With PBEsol on HSE06 geometries, we obtain for Al on C's site next to O on C's site in C (space group Fd-3m) (charge -2, spin 1/2, about C1 symmetry, nucleus: C with 4 C at 1.48 to 1.56 Å, 1.48 Å from the atom with the most spin) a carbon-13 contact hyperfine coupling of -15.4 MHz, an anisotropic ¹³C HFC A_aniso (A∥ = A_iso + 2A_aniso) of 1.55 MHz and an atomic spin population (Voronoi partitioning) of 0.010 electrons.
Calculations on a C_Si-C_Si pair in zincblende SiC (3C polytype, charge +1, spin 1/2, about Cs symmetry, nucleus: C with 1 C at 1.67 Å and 3 Si at 1.92 to 1.93 Å, 2.53 Å from the atom with the most spin) with HSE06 yield a carbon-13 contact hyperfine coupling of 46.5 MHz, an anisotropic ¹³C HFC A_aniso (A∥ = A_iso + 2A_aniso) of 5.55 MHz, an atomic spin population (Voronoi partitioning) of 0.053 electrons, a local s-channel spin population (PAW-sphere projection) of 0.007 electrons and a net p-electron spin within the atom's projector augmented-wave sphere of 0.029 electrons.